Simulation summary

| Compound | Symmetry | Case | measured | Functional | Result |
|---|---|---|---|---|---|
| wurtzite AlSb | - | -2.25% (0001) biaxial strain | unstrained AlSb (zincblende, F-43m): band gap = 1.63 eV | HSE06 | calculated Eg 1.50 eV |
| tetragonal Ga₂LiRbS₄ | I-4, No. 82 | - | - | r2SCAN+D3(BJ) | conduction-band effective mass 0.37 m0 |
| hexagonal KLaO₂ | P6₃/mmc, No. 194 | - | - | SevenNet-0 (machine-learned potential) | K0 66 GPa |
| monoclinic CuC₄N₂H₄Cl₂ | C2/m, No. 12 | external pressure of 3 GPa | - | PBEsol+SOC | calculated Eg 0.21 eV |